Computed values

Formula  Functional  Electron barrier from the first layer into the second [eV]  Hole barrier from the first layer into the second [eV]  Calculated first layer's gap [eV]  Calculated second layer's gap [eV]  measured
In$_{0.375}$Al$_{0.1875}$Ga$_{0.4375}$As/GaAsSb (Sb fraction 0.125) heterostructure, (001) orientation, at the in-plane lattice constant of InP  HSE06 + SOC  -0.0421  -0.315  0.926  0.569  -
InGaAs (In fraction 0.6875)/Al$_{0.8125}$Ga$_{0.1875}$As$_{0.625}$Sb$_{0.375}$ heterostructure, (001) orientation, at the in-plane lattice constant of InP  HSE06 + SOC  0.992  0.0528  0.477  1.52  -
AlAsSb (Sb fraction 0.625)/AlGaAs (Al fraction 0.375) heterostructure, (001) orientation, at the in-plane lattice constant of GaP$_{0.375}$Sb$_{0.625}$  HSE06 + SOC  -0.284  0.200  1.36  1.28  -
Al$_{0.0625}$Ga$_{0.9375}$As$_{0.8125}$Sb$_{0.1875}$/Al$_{0.75}$Ga$_{0.25}$As$_{0.875}$Sb$_{0.125}$ heterostructure, (001) orientation, at the in-plane lattice constant of In$_{0.8125}$Ga$_{0.1875}$P  HSE06 + SOC  0.402  0.381  0.871  1.65  -
GaSb/InGaAs (In fraction 0.5625) heterostructure, (110) orientation, at the in-plane lattice constant of InAs$_{0.8125}$P$_{0.1875}$  HSE06 + SOC  -1.05  0.588  0.662  0.201  -
Ge/Si0.1875Ge0.8125 on Si0.3125Ge0.6875(110)  HSE06 + SOC  0.0632  0.194  0.624  0.881  -
ZnCdS (Zn fraction 0.4375)/CdMgS (Cd fraction 0.25) heterostructure, (001) orientation, at the in-plane lattice constant of GaAs  HSE06 + SOC  0.618  0.577  2.51  3.71  -
In$_{0.1875}$Al$_{0.0625}$Ga$_{0.75}$As/In$_{0.1875}$Ga$_{0.8125}$As$_{0.75}$Sb$_{0.25}$ heterostructure, (001) orientation, at the in-plane lattice constant of GaAs  HSE06 + SOC  0.0205  -0.417  1.12  0.726  -
GaAs0.8125P0.1875/GaAs0.375P0.625 on GaAs(001)  HSE06 + SOC  0.114  0.109  1.46  1.68  -
InAsSb (Sb fraction 0.0625)/In$_{0.8125}$Al$_{0.1875}$As$_{0.9375}$Sb$_{0.0625}$ heterostructure, (001) orientation, at the in-plane lattice constant of InAs  HSE06 + SOC  0.236  0.102  0.212  0.550  -
AlAs/GaAs heterostructure, (001) orientation, at the in-plane lattice constant of In$_{0.125}$Al$_{0.875}$As  HSE06 + SOC  -0.174  -0.601  1.91  1.14  the interface of AlAs with GaAs: valence band offset = 0.55 eV (GaAs's edge is the higher); the interface of GaAs with AlAs: conduction band offset = 0.29 eV (AlAs's edge is the higher, 300 K)
SiGe (Ge fraction 0.75)/Ge heterostructure, (001) orientation, at the in-plane lattice constant of Si$_{0.25}$Ge$_{0.75}$  HSE06 + SOC  0.0336  -0.254  0.925  0.704  -